According to LDA, TiAl (P-3m1) has an electronic density of states near the Fermi level (within about 0.2 eV) of 0.778 states/eV per atom and an average electron speed at the Fermi level of 3.626 10⁵ m/s.
At the LDA level, VSnS2Se2 (Pm) shows an electronic density of states near the Fermi level (within about 0.2 eV) of 0.476 states/eV per atom, a spin polarization around the Fermi energy of 35.98 % and a highest spin magnetic moment among all atomic sites of 0.848 μ_B.
According to PBEsol, HfZrC2 (P4/mmm) has an electronic density of states near the Fermi level (within about 0.2 eV) of 0.142 states/eV per atom.
According to PBE, a TiNbO4(100) slab (Cmmm) (13.2 Å thin film) has an electronic density of states near the Fermi level (within about 0.2 eV) of 0.465 states/eV per atom.
At the BLYP level, a WC-type niobium(III) nitride(11-20) slab (8.8 Å thin film) shows an electronic density of states near the Fermi level (within about 0.2 eV) of 0.556 states/eV per atom.
According to PBEsol, TiMoCS (P-6m2) has an electronic density of states near the Fermi level (within about 0.2 eV) of 0.458 states/eV per atom.
At the r2SCAN level, a copper(111) slab (8.4 Å thin film) shows an electronic density of states near the Fermi level (within about 0.2 eV) of 0.327 states/eV per atom.
According to r2SCAN, a NbReSi(10-10) slab (P-62m) (6.0 Å thin film) has an electronic density of states near the Fermi level (within about 0.2 eV) of 0.871 states/eV per atom.
At the r2SCAN level, a RuIr(11-20) slab (R-3m) (4.0 Å thin film) shows an electronic density of states near the Fermi level (within about 0.2 eV) of 1.162 states/eV per atom.
According to PBEsol, the (001) surface of Au4Ag (Immm) (22.1 Å film) has an electronic density of states near the Fermi level (within about 0.2 eV) of 0.277 states/eV per atom.
At the AM05 level, a MnNiTe2(11-20) slab (R-3m) (7.6 Å thin film) (remark: doubtful) shows an electronic density of states near the Fermi level (within about 0.2 eV) of 0.734 states/eV per atom, a spin polarization around the Fermi energy of 21.31 % and a highest spin magnetic moment among all atomic sites of 4.141 μ_B.
At the PBE level, a niobium hemicarbide(10-10) slab (P-3m1) (10.9 Å thin film) shows an electronic density of states near the Fermi level (within about 0.2 eV) of 0.696 states/eV per atom.
According to rVV10, a WRu3(0001) slab (P63/mmc) (8.6 Å thin film) has an electronic density of states near the Fermi level (within about 0.2 eV) of 1.040 states/eV per atom.
At the PBEsol level, the (010) surface of WTiO4 (Cmmm) (6.9 Å film) shows an electronic density of states near the Fermi level (within about 0.2 eV) of 0.725 states/eV per atom.
According to PBE, a CsCl-type AlPd(110) slab (4.3 Å thin film) has an electronic density of states near the Fermi level (within about 0.2 eV) of 0.433 states/eV per atom.
According to PBE, a rutile vanadium(IV) oxide(100) slab (11.5 Å thin film) has an electronic density of states near the Fermi level (within about 0.2 eV) of 0.457 states/eV per atom, a spin polarization around the Fermi energy of 96.33 % and a highest spin magnetic moment among all atomic sites of 1.301 μ_B.
According to PBEsol, a WMo(010) slab (Cmmm) (11.2 Å thin film) (remark: doubtful) has an electronic density of states near the Fermi level (within about 0.2 eV) of 0.746 states/eV per atom.
At the r2SCAN+rVV10 level, a (100) film of LaCuAl3 (about 8 Å thick, with Ni for the outermost Cu) shows an electronic density of states near the Fermi level (within about 0.2 eV) of 0.637 states/eV per atom.
According to PBE, LiAg2 (P-3m1) has an electronic density of states near the Fermi level (within about 0.2 eV) of 0.289 states/eV per atom and an average electron speed at the Fermi level of 10.91 10⁵ m/s.
According to PBEsol, In2PSb (R3m) has an electronic density of states near the Fermi level (within about 0.2 eV) of 0.060 states/eV per atom.
At the PBE+D3(BJ) level, TiSnSe4 (C2/m) shows an electronic density of states near the Fermi level (within about 0.2 eV) of 0.344 states/eV per atom.
At the r2SCAN level, a dinickel boride(100) slab (I4/mcm) (7.5 Å thin film) shows an electronic density of states near the Fermi level (within about 0.2 eV) of 0.645 states/eV per atom.
According to vdW-DF-cx, a Ru2Ir(001) slab (C2/m) (6.2 Å thin film) has an electronic density of states near the Fermi level (within about 0.2 eV) of 1.413 states/eV per atom.
According to LDA, the (100) surface of HfW (Cmmm) (6.7 Å film) has an electronic density of states near the Fermi level (within about 0.2 eV) of 1.465 states/eV per atom.
According to LDA, a TiW2(100) slab (C2/m) (7.8 Å thin film) has an electronic density of states near the Fermi level (within about 0.2 eV) of 1.183 states/eV per atom.
According to PBE, the (110) surface of LiMg2Ag (Fm-3m) (7.1 Å film) has an electronic density of states near the Fermi level (within about 0.2 eV) of 0.530 states/eV per atom.
At the WC level, the (001) surface of CrSi (P213) (4.5 Å film) (remark: doubtful) shows an electronic density of states near the Fermi level (within about 0.2 eV) of 0.579 states/eV per atom.
According to r2SCAN, TaTiC2 (P4/mmm) has an electronic density of states near the Fermi level (within about 0.2 eV) of 0.283 states/eV per atom and an average electron speed at the Fermi level of 7.246 10⁵ m/s.
According to PW91, a (100) thin film of Mn2Fe3 (≈10-Å-thick layer, film plane {211} in the underlying cubic frame) has an electronic density of states near the Fermi level (within about 0.2 eV) of 1.613 states/eV per atom.
At the vdW-DF level, a CoIrSi4(101) slab (P4/mmm) (12.8 Å thin film) shows an electronic density of states near the Fermi level (within about 0.2 eV) of 0.359 states/eV per atom.
According to optB88-vdW, a nanosheet of NbWS4 (Pm) (1 monolayer) has an electronic density of states near the Fermi level (within about 0.2 eV) of 0.502 states/eV per atom.
According to optB88-vdW, a nanosheet of 3R-niobium(IV) sulfide (R3m) (2 ML) has an electronic density of states near the Fermi level (within about 0.2 eV) of 0.897 states/eV per atom.